Simulation summary

rev-vdW-DF2 gives an ordered monolayer of the aminosilane C16H37NSi (O-H* + R-SiMe2(NMe2) → O-SiMe2R* + HNMe2, R = dodecyl) on monoclinic HfO2(001) hydroxylated to 7.6 bridging OH nm⁻² (coverage 2.53 molecules nm⁻², 2 per surface cell) (remark: this kind of calculation missed its lab check; such tilts were far too large) an average cant angle of the tails, measured from the surface normal of 59 deg.

DD-RSH-CAM gives Ag on Al's site in Ga3AlP4 [P-43m] (an ordered alloy) (remark: not converged with the cell's size; less sure for a partly filled d or f shell; a charge may not be stable) an ε(0/+) − E_v of 0.11 eV and an E_c − ε(0/+) of 2.27 eV.

HSE06-D3(BJ)//r2SCAN+rVV10 gives the etch step (*Ge)(*GeH)2Ge(OH) + H2O(g) + H2O(g) → (*GeH)2Ge(OH)2 + *GeH + H2O(g) (H2O breaking the Ge-Ge back bond, with a second H2O as the proton's relay) on H-terminated Ge(110) (one H per surface Ge atom) (cell area 1.36 nm²) (remark: its k-points omit Γ, so the gap may be too wide) a theoretical initial thin-slab band gap including surface states of 2.47 eV, a pre-reaction highest occupied energy level of the slab with respect to vacuum of -5.30 eV, an energy of the lowest unoccupied state of the initial slab, referenced to vacuum of -2.83 eV, a theoretical post-step slab gap (thin slab, incl. surface states, free of gaseous products) of 2.49 eV, a highest occupied eigenvalue of the reacted slab, referenced to the vacuum level, with no gas-phase products present of -5.44 eV and an E_LUMO of the reacted slab (E_vac = 0, any gas product removed) of -2.94 eV.

DFT (PBEsol) gives polar orthorhombic (Pca21) HfO2 with Ho on 18.8% of the cation sites and compensating vacancies on 4.69% of the O sites (stress-free, one quasi-random Hf26Ho6O61 cell) (remark: the polar phase is strongly distorted) a direction-averaged clamped-strain static permittivity of 27.4, an ε_11^S (static, a = long axis) of 22.3, a static dielectric constant along b at fixed strain of 25.6 and an ε_c at fixed strain (static, polar axis) of 34.3.